First-principles data

Compound	Case	Functional	Remark	Result
amorphous Ta36Si14N50 with one added Ga atom	initially placed in the largest voids and relaxed, averaged over sites	PBEsol on r2SCAN geometries	not checked against measurements; a learned potential made the glass; the glass settled further at some sites	solution energy (against bulk Ga) 0.53 eV
gaseous Sc(OH)2⁺	singlet, cation of: dihydroxoscandium	ωB97X-D3(BJ)	-	Sc-O distance (center to ligand) 1.795 Å; O-Sc-O angle 122 degrees
baddeleyite-type HfO2	point defect Se(O), O sublattice position coordinated by 3 Hf atoms, mean separation 2.08 Å, total spin magnetization 1 μB (charge state +1), 0 μB (charge state 0)	HISS	it has rearranged away from the named sites; one charge is never the lowest (negative U); the host also self-traps holes; from an extrapolated curve; such barriers missed their lab check, and real ones can be far lower	classical capture barrier from the configuration-coordinate curves (hole capture at charge 0) 0.70 eV
bare TiN(100)	reaction [C4H4N]* + Ru(tmm)(CO)3 → [C4H4N]Ru(tmm)(CO)2* + CO (Ru(tmm)(CO)3 = tricarbonyl(trimethylenemethane)ruthenium) at a full inhibitor layer of pyrrole (bound by pyrrole → C4H4N* + ½ H2; 3.9 per nm²), 1.78 nm² cell, gas at 10 Pa	transition-state theory on optB88-vdW//r2SCAN+rVV10	not checked against measurements; a higher saddle may lie on the way; from a constrained structure, not a true saddle; other bonds change too; with estimated vibrations	log10 of the reverse rate constant in s⁻¹ (250 °C) 3.2
AlN	point defect Si(N), defect charge +1, total spin 1, approximate point group Cs	r2SCAN on HSE06 geometries	such values missed their lab check; not corrected for spin contamination	zero-field splitting D (spin-spin part only) 4463 MHz; size of the zero-field splitting E (spin-spin part only) 171 MHz
the aqueous oxidation of the Si-Si bond of SiH2(OH)-SiH2F (a cluster model of silicon) by peracetic acid	3 further explicit waters, etchant at 1 mol/L, multistep oxidation	ωB97M-V/C-PCM//B3LYP-D4	this method missed its lab check; the change with temperature is unreliable	log10 of the Eyring rate per bond in s⁻¹ (80 °C, 1 mol/L of etchant) 0.1
t-phase HfO2 (P42/nmc) doped with 12.5% Nb (cation-site basis) and 6.25% N (anion-site basis)	cell and ions relaxed to zero stress, single Hf28Nb4O60N4 SQS cell	HSE06 on r2SCAN+rVV10 geometries	the same calculation in r2SCAN+rVV10 missed its lab check	energy relative to the polar Pca21 phase 54.9 meV per formula unit
InGaZnO4 (amorphous, low density, 4.75 g/cm³)	O atom (bonded to 2 In and 1 Ga; 3.39 Å from the defect) at an O vacancy holding one H (charge -1; as H on metal; the missing O was bonded to 1 In, 1 Ga and 1 Zn; nearest metals Zn at 1.6 Å, Ga at 2.0 Å, In at 2.5 Å, Ga at 3.2 Å and Zn at 3.7 Å)	HSE06 on r2SCAN geometries	such values missed their lab check; a learned potential made the glass; metals trap two of the electrons, and in HSE06 such forms are almost never as stable as charge +1	quadrupole coupling C_Q of ¹⁷O 5.95 MHz
amorphous mixed oxide of indium, gallium and zinc in the atomic proportions 10:1:1	In atom (neighbours O at 2.09, 2.13, 2.15, 2.23 and 2.27 Å; H at 1.98 Å; nearest metal In at 3.12 Å; 1.98 Å from the defect) at interstitial H (charge -1; as H on metal; nearest metals In at 2.0 Å, In at 2.0 Å, In at 2.5 Å, In at 3.0 Å and Zn at 3.1 Å)	HSE06 on r2SCAN geometries	such values missed their lab check, which had only other elements; a learned potential made the glass; usually not the lowest form at this charge	quadrupole coupling C_Q of ¹¹⁵In 202 MHz; field-gradient asymmetry η 0.37
N vacancy in the interfacial region of pseudomorphic Al0.25Ga0.75N on GaN(0001)	3.6 Å into the GaN from interface 2 (N-face (000-1) GaN against Al0.25Ga0.75N), site bonded to 4 Ga	HSE06	one site in one model; a metastable level; this method missed its lab check	vertical level above valence band of GaN (charge +3 to +2) 1.49 eV; relaxation energy after the vertical transition (charge +3 to +2) 0.96 eV; vertical level above valence band of GaN (charge +2 to +3) -0.34 eV; relaxation energy after the vertical transition (charge +2 to +3) 0.87 eV; mass-weighted displacement ΔQ between the charge states (+3/+2) 4.0 amu^½ Å
interstitial O at the asymmetric 53° (12 -10 -2 3)/(-4 -6 10 13) grain boundary in hcp Ru	ML-potential energy ranking 83 of 161 (1 = lowest energy), solute loading 0.77 atoms per nm²	PBEsol	not checked against measurements	segregation energy from its most stable site in bulk Ru (negative if bound) -1.02 eV
amorphous oxide of In and Ga in the atomic ratio 1:5	O atom (of a hydroxyl; neighbours Ga at 1.88 Å (which has 5 O), Ga at 1.95 Å (6 O); H at 1.004 Å; 1.0 Å from the defect) at interstitial H (charge -1; as a hydroxyl; nearest metals Ga at 2.3 Å, Ga at 2.4 Å, In at 2.6 Å, Ga at 2.8 Å and Ga at 3.0 Å)	r2SCAN	such values missed their lab check; a learned potential made the glass; metals trap two of the electrons, and in HSE06 such forms are almost never as stable as charge +1	quadrupole coupling C_Q of ¹⁷O 5.49 MHz; field-gradient asymmetry η 0.54